Nb$_5$Ta$_4$Co intermetallic (No. 123) by SevenNet-l3i5 (machine-learned potential) → C$_{44}$ 9.05 GPa, ν$_{VRH}$ 0.451, isotropic aggregate V$_P$ 4.220 km s⁻¹, polycrystalline transverse sound velocity 1.262 km s⁻¹, θ$_D$ from elastic constants 164.6 K
rubidium gallium bismuth hydride (RbGaBiH) (No. 156) by DFT (r2SCAN) → G$_H$ 15.13 GPa, Young's modulus E in the Hill approximation 37.52 GPa, C$_{11}$ 62.31 GPa, C$_{12}$ 19.20 GPa, C$_{13}$ 11.45 GPa, C$_{33}$ 27.48 GPa
palladium nickel germanide (Pd$_3$NiGe$_4$) (No. 6) by MACE-MPA-0 (machine-learned potential) → mean atomic volume 15.8 Å^3/atom
AgAuNiSn intermetallic (No. 156), P = 5 GPa by HSEsol (remark: doubtful) → mean magnitude of the group velocity on the Fermi surface 5.781 10⁵ m/s
ordered HfTaS₂.₅Se₁.₅ (P3m1, no. 156), pressure: 1.5 GPa by HSE06+D3(BJ) → average DOS within approximately ±0.4 eV of the Fermi level 0.260 states/eV per atom
ordered SnZnSe$_{0.5}$Te$_{1.5}$ (No. 156) by r2SCAN+rVV10 → mean atomic volume 34.7 Å^3/atom
scandium chromium carbide (ScCr$_4$C$_4$) (No. 87) by SCAN+rVV10 → theoretical band gap 0.00 eV
Hf4TiS5Se5 (P3m1), +2% biaxial strain in the (0001) plane by DFT (LDA) (remark: doubtful: the gap is so narrow that the bands may be crossed or inverted) → theoretical smallest direct gap 0.129 eV
Ba3Mg3CdAu4 (Cm) by DFT (r2SCAN) → ΔE$_f$ -0.62 eV atom⁻¹
Ba2Ru4As3P (Amm2) by SevenNet-l3i5 (machine-learned potential) → G$_H$ 30.03 GPa, Young's modulus E in the Hill approximation 79.17 GPa, ν$_{VRH}$ 0.318, isotropic aggregate V$_P$ 3.954 km s⁻¹, polycrystalline transverse sound velocity 2.043 km s⁻¹, θ$_D$ from elastic constants 244.6 K
lead zinc telluride (PbZn$_3$Te$_4$) (No. 160) by DFT-PBEsol → mean atomic volume 31.6 Å^3/atom
scandium gallium aluminum nitride (Sc$_3$GaAl$_3$N$_7$) (No. 160), ε = +2% along [1-100], all other strain components zero by DFT (r2SCAN) → mean nearest-neighbour distance 2.122 Å, smallest first-neighbour distance of aluminum 2.087 Å, longest Al–X distance (X = first-shell neighbor) 2.141 Å
C$_5$Si$_2$Ta$_2$W (No. 160) by hybrid DFT (HSE06) → average DOS within approximately ±0.2 eV of the Fermi level 0.285 states/eV per atom
C$_4$H$_4$N$_8$ (No. 14) by SevenNet-l3i5+D3(BJ) (machine-learned potential) (remark: doubtful: it relaxed to a cell whose proportions differ from the given one's by over 8%) → ΔE$_f$ 0.28 eV atom⁻¹
MnPd$_9$Au$_2$ intermetallic (No. 123) by DFT (LDA) → net magnetization 0.40 μ_B/atom
V$_2$Ir$_3$Ag intermetallic (No. 123) by PET-OMAD-S (machine-learned potential) → C$_{44}$ 90.72 GPa, ν$_{VRH}$ 0.336, isotropic aggregate V$_P$ 4.753 km s⁻¹, polycrystalline transverse sound velocity 2.365 km s⁻¹, θ$_D$ from elastic constants 327.5 K